Simulation summary

Co3In2O8 in C2/m, monoclinic by DFT (r2SCAN) (remark: the magnetic order is undecided) → total magnetic moment per atom 0.1 μ_B/atom
In2AlP3 in Imm2, orthorhombic by r²SCAN+rVV10 → total magnetic moment per atom 0.0 μ_B/atom
HoScOs in P-62m, hexagonal by DFT (r2SCAN) (remark: 4f moments left out) → total magnetic moment per atom 0.0 μ_B/atom
Cu2GaS3 in Cc, monoclinic by hybrid DFT (HSE06) → total magnetic moment per atom 0.1 μ_B/atom
La5IrSe4 in I4/mmm, tetragonal by DFT (r2SCAN) → total magnetic moment per atom 0.0 μ_B/atom
CaCl2 in Pbcn, orthorhombic by DFT (r2SCAN) → total magnetic moment per atom 0.0 μ_B/atom
CdSnSb2 in I-42d, tetragonal by DFT (PBEsol) → total magnetic moment per atom 0.0 μ_B/atom
ZrWMo in Imma, orthorhombic by DFT (r2SCAN) → total magnetic moment per atom 0.0 μ_B/atom
AgMg2InTe4 in I-42m, tetragonal by hybrid DFT (HSE06) → total magnetic moment per atom 0.0 μ_B/atom
Zr2Se2S in C2/m by r²SCAN+rVV10 → total magnetic moment per atom 0.0 μ_B/atom
TaPt3 in Pmmn by DFT (r2SCAN) → total magnetic moment per atom 0.0 μ_B/atom
Bi24O33(AsO4)2 in P222, orthorhombic by DFT (r2SCAN) → total magnetic moment per atom 0.0 μ_B/atom
TiMoB2 in Amm2 by DFT (r2SCAN) → total magnetic moment per atom 0.0 μ_B/atom
RbLaF4 in Pnma, orthorhombic by DFT (r2SCAN) → total magnetic moment per atom 0.0 μ_B/atom
SrZn2O3 in P212121, orthorhombic by DFT (r2SCAN) → total magnetic moment per atom 0.0 μ_B/atom
MnFeGaO4 in Imma, orthorhombic by r²SCAN+U → total magnetic moment per atom 0.0 μ_B/atom [experiment: MnFeGaO4 (spinel, Fd-3m): saturation moment per atom 0.0786 μB (slowly cooled)]